Calculated properties

With LDA on r²SCAN+rVV10 geometries, we obtain for a shorted capacitor of wurtzite AlN (0001) between Ta(110) electrodes (8 cation planes thick, bcc Ta strained to fit the film, abrupt single-domain model) (remark: not checked against measurements) an out-of-plane electric field E_z inside the film (negative if antiparallel to P) of 2.9 MV/cm.

Calculations on a short-circuited IrO2(100)/Hf0.5Zr0.5O2(001)/IrO2(100) capacitor with a polar Pca2_1 film and O-terminated electrodes (8 cation planes thick, ordered alloy, rutile IrO2 strained to fit the film, abrupt single-domain model, polarization counted from cubic fluorite) with r²SCAN+rVV10 (remark: not checked against measurements; the film became distorted at an interface) yield an out-of-plane electric field E_z inside the film (negative if antiparallel to P) of -9.9 MV/cm.

Calculations on (0001)-oriented wurtzite GaN between short-circuited tantalum-terminated TaN(111) electrodes (8 cation planes thick, rock-salt TaN strained to fit the film, single domain) with RPBE on r²SCAN+rVV10 geometries (remark: not checked against measurements; an interface reacted; a band edge is near the Fermi level in r2SCAN+rVV10, so carriers may spill into the film) yield an out-of-plane electric field E_z inside the film (negative if antiparallel to P) of -2.4 MV/cm.

Calculations on a short-circuited TiN(111)/Hf0.5Zr0.5O2(001)/TiN(111) capacitor with a polar Pca2_1 film and Ti-terminated electrodes (8 cation planes thick, ordered alloy, rock-salt TiN strained to fit the film, abrupt single-domain model, polarization counted from cubic fluorite, with 1/2 O added for each outermost cation at its top interface, polarized away from the top interface) with RPBE on r²SCAN+rVV10 geometries (remark: not checked against measurements; the film became distorted at an interface) yield an out-of-plane electric field E_z inside the film (negative if antiparallel to P) of -0.8 MV/cm.